| Compound | Symmetry | Case | Method | Remark | Result |
|---|---|---|---|---|---|
| elemental fluorine | Pbca | - | SCAN+rVV10 | doubtful | hole mass (harmonic mean over directions) 7.236 m_e |
| IrAg2Ni | I4/mmm | - | PET-OMat-S (machine-learned potential) | without LO-TO splitting | highest zone-center phonon frequency 211 cm-1 |
| ordered In0.875Al0.125Sb | Amm2 | - | r²SCAN0 | - | calculated band gap 1.51 eV |
| Cd2SbCl | R3m | - | DFT-PBEsol | - | formation energy -0.26 eV/atom |
| Pb2SnSTe2 | C2/c | - | PET-OMat-S (machine-learned potential) | - | transverse speed of sound in a polycrystal 1.703 km/s; elastic Debye temperature 178.7 K |
| In2SnSe2Te2 | Imm2 | - | GAM | - | density of states within about 0.2 eV of the Fermi level 0.355 states/eV per atom |
| ordered Cd0.75Mg0.25S0.75Se0.25 | P4/mmm | - | PET-MAD-S 1.6 (machine-learned potential) | - | bulk modulus 77 GPa |
| Cu2AgPS4 | I-42m | - | hybrid DFT (HSE06) | - | calculated smallest direct gap 2.632 eV |
| Al8Mn4U | I4/mmm | - | DFT-PBEsol | doubtful | calculated band gap 0.00 eV |
| AgCuPd6Ca8 | Fmm2 | (100) biaxial strain, ε = -3% | CHGNet 0.3.0 (machine-learned potential) | - | volume 23.8 Å³/atom |
| AlRu5W4 | P4/mmm | using the Ta4Ru5Al cell parameters | BEEF-vdW | - | density of states within about 0.2 eV of the Fermi level 1.191 states/eV per atom |
| Si4CN3 | Cmmm | - | DFT (r2SCAN) | - | volume 9.1 Å³/atom |
| ordered IrCoSi0.75Ge0.25 | Pm | - | DFT (r2SCAN) | - | volume 12.4 Å³/atom |
| Ru3Mg2O8 | C2/m | - | HSEsol | doubtful | volume 10.6 Å³/atom |
| MoAs2 | Cmc21 | - | DFT (r2SCAN) | - | density of states within about 0.2 eV of the Fermi level 0.173 states/eV per atom |
| La2GeBr2 | P-3m1 | - | rev-vdW-DF2 | - | elastic constant C33 25.34 GPa; elastic constant C44 12.46 GPa; Poisson's ratio (Hill average) 0.255 |
| Hg3MnS2Te2 | R-3m | - | PET-OMat-S (machine-learned potential) | - | volume 24.0 Å³/atom |
| SnAg6 | R-3m | - | PET-OMat-S (machine-learned potential) | - | lowest optical phonon at the zone centre (negative if imaginary) 49.50 cm⁻¹ |
| LiAlSe2 | I-42d | -1.6% uniaxial strain along [100] | DFT (r2SCAN) | - | volume 23.0 Å³/atom |
| C7Cl5N | Pc | - | HSE06+D3 | - | mean distance from the Cl site to its first shell of neighbours 1.681 Å |
| ordered Al0.625Ga0.375As | Pmm2 | - | SevenNet-l3i5 (machine-learned potential) | - | formation energy -0.45 eV/atom |
| Ni4Pd3Co | I4/mmm | - | rVV10 | - | density of states within about 0.2 eV of the Fermi level 1.457 states/eV per atom; spin polarisation near the Fermi level -75.77 %; largest spin moment on one atom 1.972 μB; magnetocrystalline anisotropy (positive for an easy axis) 0.010 meV/atom; magnetocrystalline anisotropy per volume (positive for an easy axis) 0.128 MJ/m³; orbital moment of the most magnetic element 0.122 μB |
| LuTlTe2 | P6_3/mmc | - | DFT (r2SCAN) | - | calculated smallest direct gap 2.082 eV |
| CrV2MoN4 | P-3m1 | - | DFT (r2SCAN) | - | volume 8.8 Å³/atom |